{"compound": "splitting of C₂H₅* into co-products CH₃* and CH₂* on the (321) face of molybdenum", "method": "optB88-vdW//rev-vdW-DF2", "remark": "the same calculation in rev-vdW-DF2 missed its lab check", "activation barrier from the adsorbed reactant [eV]": 1.42}
{"compound": "the reaction Si(CH3)3(N(C(CH3)(NCH(CH3)2))(CH(CH3)2))* → Si(CH3)2(N(C(CH3)(NCH(CH3)2))(CH(CH3)2))* + CH3* on Cu(111)", "method": "optB88-vdW//rev-vdW-DF2", "remark": "the same calculation in rev-vdW-DF2 missed its lab check; the surface itself rearranges", "activation barrier from the adsorbed reactant [eV]": 2.16, "energy of the transition state relative to the gas-phase reactant [eV]": 1.05}
{"compound": "the reaction RhCl(PF3)2* → Rh(PF3)2* + Cl* on Rh(211)", "method": "rev-vdW-DF2", "remark": "this method missed its lab check; a bond is so stretched that an adsorbate may be little more than its pieces; it probably has a faster way to split", "activation barrier from the adsorbed reactant [eV]": 0.08}
{"compound": "the reaction N(CH3)3* → CH3N(CH2)CH3* + H* on Ir(111)", "method": "optB88-vdW//rev-vdW-DF2", "remark": "the same calculation in rev-vdW-DF2 missed its lab check", "activation barrier from the adsorbed reactant [eV]": 0.88, "energy of the transition state relative to the gas-phase reactant [eV]": -0.59}
{"compound": "CH₂C(CH₂)CHO* → CH₂C(CH₂)CO* + H* on Ru(0001)", "method": "r2SCAN+rVV10//rev-vdW-DF2", "remark": "the same calculation in rev-vdW-DF2 missed its lab check", "activation barrier from the adsorbed reactant [eV]": 0.27}
{"compound": "O loss from adsorbed MoO(OH)Cl₂ to give Mo(OH)Cl₂* and O* on β-Mo₂N(001) with Mo/N termination", "method": "r2SCAN+rVV10//rev-vdW-DF2", "remark": "the same calculation in rev-vdW-DF2 missed its lab check; the program warned about an electronic state", "activation barrier from the adsorbed reactant [eV]": 1.74}
{"compound": "CH₃C(O)CC(CH₃)O* → CH₃CCC(CH₃)O* + O* on Al/Rh-terminated RhAl(110)", "method": "optB88-vdW//rev-vdW-DF2", "remark": "the same calculation in rev-vdW-DF2 missed its lab check", "activation barrier from the adsorbed reactant [eV]": 0.68}
{"compound": "reaction Ni(CH3CH(CH3)NC(CH2)NCH(CH3)CH3)(iPr-amd)* → Ni(iPr-amd)* + CH3CH(CH3)NC(CH2)NCH(CH3)CH3* on Ni/Si-terminated NiSi(111)", "system": "iPr-amd: N,N'-diisopropylacetamidinate", "method": "rev-vdW-DF2", "remark": "this method missed its lab check; the barrier may be far too high, as the path may not begin at the reactant's lowest pose", "activation barrier from the adsorbed reactant [eV]": 0.70}
{"compound": "dissociation of adsorbed SiClCH₃ into SiCH₃* and Cl* on Si-terminated C54 TiSi₂(111)", "method": "r2SCAN+rVV10//rev-vdW-DF2", "remark": "the same calculation in rev-vdW-DF2 missed its lab check", "activation barrier from the adsorbed reactant [eV]": 0.54}
{"compound": "the reaction CHNH2* → CNH2* + H* on Si-terminated Mo3Si(110)", "method": "rev-vdW-DF2", "remark": "this method missed its lab check", "activation barrier from the adsorbed reactant [eV]": 1.00}
{"compound": "O loss from MoOCl* to give MoCl* and O* on the Si-terminated (101̄1) facet of hexagonal-phase MoSi₂", "method": "r2SCAN+rVV10//rev-vdW-DF2", "remark": "the same calculation in rev-vdW-DF2 missed its lab check", "activation barrier from the adsorbed reactant [eV]": 0.26}
{"compound": "reaction Al(CH3CH(CH2)CH3)Cl* → AlCl* + CH3CH(CH2)CH3* on Al-terminated θ-CuAl2(001)", "method": "r2SCAN+rVV10//rev-vdW-DF2", "remark": "the same calculation in rev-vdW-DF2 missed its lab check", "activation barrier from the adsorbed reactant [eV]": 0.70}
{"compound": "the reaction SiF2CH3* → SiFCH3* + F* on Si-terminated PtSi(011) (axes b < a < c)", "method": "RPBE//rev-vdW-DF2", "activation barrier from the adsorbed reactant [eV]": 0.90}
{"compound": "reaction AlH(Cp)* → Al(Cp)* + H* on Al-terminated Al3Ta(110)", "method": "rev-vdW-DF2", "remark": "this method missed its lab check; the saddle is mainly another motion than the bond's breaking; the top lies below the separated reactants or products", "activation barrier from the adsorbed reactant [eV]": 0.47}
{"compound": "splitting of CH₂OH* into co-products CH₂* and OH* on the (0001) face of cobalt", "method": "rev-vdW-DF2", "remark": "this method missed its lab check", "activation barrier from the adsorbed reactant [eV]": 0.52}
{"compound": "reaction CNH2* → NH2* + C* on Si-terminated TiSi(210) (axes b < c < a)", "method": "RPBE//rev-vdW-DF2", "activation barrier from the adsorbed reactant [eV]": 1.69}